We ran AM05 on sulfur on the arsenic site (S_As) (site 1 of 2) in CaAsSe3 (P1, no. 1) (1 in 6) (remark: doubtful: it includes the strain energy of another functional's geometry) and found that its substitution energy is 1.11 eV. We ran SevenNet-0 (machine-learned potential) on tin on the lead site (Sn_Pb) (6-fold site) in PbS (P21/m, no. 11) (1 in 16) and found that its substitution energy is 0.11 eV. We ran DFT (PBEsol) on a neutral cobalt vacancy defect (Vac_Co) (next to 9 Co and 3 Pd) in Co4PdNi (P-6m2, no. 187) (54-atom cell) and found that its mean radial displacement of the defect's first coordination shell (positive outward) is -0.013 angstrom and its maximum host-atom displacement Δr_max is 0.051 angstrom. We ran HSE06 hybrid DFT on indium on the aluminum site (In_Al) in Cu2Sb-type MnAlGe (P4/nmm, no. 129) (1 in 8) and found that its density of states N(E) averaged over approximately E_F ± 0.4 eV is 0.285 states/eV per atom, its spin polarization around the Fermi energy is -12.02 %, its net spin magnetization integrated over the cell is 29.83 μB and its largest on-site spin moment is 3.961 μB. When a (10-10) film of SnAs (about 10 Å thick, with P for the outermost As) is calculated with HSE06 hybrid DFT, the work function Φ is 5.04 eV. When silicon on the copper site (Si_Cu) in infinite-layer SrCuO2 (P4/mmm, no. 123) (25% Si) is calculated with r2SCAN+SOC, the density of states N(E) averaged over approximately E_F ± 0.4 eV is 0.377 states/eV per atom. We ran HSE06 hybrid DFT on the (1 0 0) surface of Rb2CuAuCl6 (I4/mmm, no. 139) (7.0 Å film) and found that its surface energy σ is 0.08 J/m2. We ran vdW-DF-cx on Ba3AlO5 (I4/mcm, no. 140) and found that its density of states N(E) averaged over approximately E_F ± 0.4 eV is 0.837 states/eV per atom. We ran PET-OMAD-S (machine-learned potential) on the (1 1 0) surface of Ru2IrSi3 (P4/mmm, no. 123) (6.3 Å film) and found that its surface energy σ is 1.36 J/m2. When potassium on the yttrium site (K_Y) (15-fold site) in Mn5Si3-type Y5Si3 (1 in 20) is calculated with DFT-LDA, the density of states N(E) averaged over approximately E_F ± 0.4 eV is 0.683 states/eV per atom. We ran HSE06 hybrid DFT on the (11-20) surface of Co3Ag (P-6m2) (7.7 Å film) and found that its magnetic moment per atom is 1.51 μB/atom. We ran DFT (PBEsol) on the (0 0 1) surface of Rh2Zn (I4/mmm, no. 139) (5.5 Å film) and found that its surface energy σ is 3.00 J/m2. We ran r2SCAN+rVV10 on orthorhombic GeS and found that its formation energy is -0.33 eV per atom. Experiment gives GeS (Pnma) a formation enthalpy of -69 kJ/mol (orthorhombic). We ran r2SCAN-L on a neutral titanium-on-tin antisite (Ti_Sn) in Ti2NbSn (Fm-3m, no. 225) (32-atom cell, from the pure elements) (remark: doubtful: it includes the strain energy of another functional's geometry) and found that its defect formation enthalpy ΔH_f is 1.28 eV. We ran MEAM (force field) on the (0 1 0) surface of VPd11 (Cmmm, no. 65) (17.4 Å film) and found that its surface energy σ is 1.76 J/m2. When the (1 1 0) surface of ordered Sn0.75Ge0.25Se (P2/c, no. 13) (10.5 Å film) is calculated with rMS-RPBEl, the electron affinity (EA) is 3.47 eV. When Lu3AlN (Pm-3m) is calculated with MGGAC, the density of states N(E) averaged over approximately E_F ± 0.4 eV is 0.361 states/eV per atom. We ran HSE12 on a two-dimensional (2D) nanosheet of Cu2ZrS3 and found that its ionization potential (IP) is 6.18 eV. When InAlTe2 (R3m) is calculated with DFT (PBEsol), the elastic Debye temperature θ_D is 216.9 K. We ran PBEsol+DMFT on the (1 0 0) surface of YFeB (P4/nmm, no. 129) (12.3 Å film) and found that its maximum long-time d-shell magnetic moment in the paramagnetic phase is 0.457 μB, its maximum equal-time d-shell moment is 1.772 μB and its m*/m_band is 1.305. We ran DFT-LDA on Mg2Pt5Sb (Pbam, no. 55) and found that its density of states N(E) averaged over approximately E_F ± 0.4 eV is 0.368 states/eV per atom. We ran r2SCAN meta-GGA on the (1 0 0) surface of Ni5O8 (C2/m, no. 12) (9.0 Å film) (remark: not the ground state) and found that its magnetic moment per atom is 0.31 μB/atom. When a neutral bismuth vacancy defect (Vac_Bi) in Bi3Se3O (P63/m, no. 176) (28-atom cell) is calculated with HSE06 hybrid DFT (remark: doubtful), the density of states N(E) averaged over approximately E_F ± 0.4 eV is 0.155 states/eV per atom. We ran GW (G0W0@r2SCAN) on a two-dimensional (2D) nanosheet of ordered InSiTe2.5S0.5 and found that its calculated band gap is 2.04 eV. We ran DFT (PBEsol) on the (111) surface of IrRh3 (Pm-3m) (4.4 Å film) and found that its density of states N(E) averaged over approximately E_F ± 0.2 eV is 1.590 states/eV per atom. We ran r2SCAN meta-GGA on a neutral Y vacancy (4-fold site) in Y3Al2 (P4/mbm) (30-atom cell, Al-rich) and found that its defect formation enthalpy ΔH_f is 1.63 eV. When rhenium on the scandium site (Re_Sc) in Sc2C (P-3m1, no. 164) (1 in 18) is calculated with r2SCAN+rVV10, the substitution energy is 1.39 eV. We ran HSE06 hybrid DFT on Hf3Co2Cu3 (P-62m) and found that its density of states N(E) averaged over approximately E_F ± 0.4 eV is 0.543 states/eV per atom. When TiNbCoSi2 (C2/m, no. 12) is calculated with r2SCAN meta-GGA, the formation energy is -0.74 eV per atom. We ran BEEF-vdW on CaY5Se6 (C2/m) (remark: doubtful: it includes the strain energy of another functional's geometry) and found that its formation energy is -1.78 eV per atom. We ran vdW-DF2 on the (10-10) surface of Sc3NiAl3Si2 (P-62m, no. 189) (22.7 Å film) (remark: doubtful: it includes the strain energy of another functional's geometry) and found that its surface energy σ is 1.04 J/m2. We ran PBEsol+D3(BJ) on ordered Ga0.4Al0.6Sb0.4P0.6 (Cm, no. 8) (remark: doubtful: it includes the strain energy of another functional's geometry) and found that its formation energy is -0.26 eV per atom.